Computed values

- bare β-Ga2O3 (010) surface, surface Ga atom (bonded to H and 3 O; 0.2 Å below the adsorbate-free surface's top heavy atom) beside reacted SiHMe3 (split into C3H9Si (on O) and H (on Ga)), surface concentration Γ = 0.73 nm⁻²: r2SCAN ΔSCF on r2SCAN+rVV10 geometries (remark: its lab check passed, but had no case like this; the surface is metastable, as it has a lower form; other products may be lower) Ga 2p3/2 binding energy shift relative to the substrate peak -0.41 eV, initial-state term of ΔE_B(Ga 2p3/2) relative to the substrate line -0.30 eV, final-state contribution to the Ga 2p3/2 core-level shift relative to the substrate peak -0.11 eV
- bare GaAs(110), surface Ga atom (bonded to 3 As, and to N of the adsorbate; 0.2 Å below the adsorbate-free surface's top heavy atom) beside intact adsorbed HfCp(NMe2)3, coverage 0.74 per nm²: PBEsol ΔSCF on r2SCAN+rVV10 geometries (remark: its lab check passed, but had no case like this) Ga 2p3/2 binding energy shift relative to the substrate peak -0.11 eV
- GaN(10-10) (clean surface), surface Ga atom (bonded to 3 N, and to Cl of the adsorbate; 0.2 Å below the adsorbate-free surface's top heavy atom) beside intact adsorbed Cl2, surface concentration Γ = 1.01 nm⁻²: PBEsol ΔSCF on r2SCAN+rVV10 geometries (remark: its lab check passed, but had no case like this; at best metastable, as a reacted form is lower) Ga 2p3/2 binding energy shift relative to the substrate peak 0.61 eV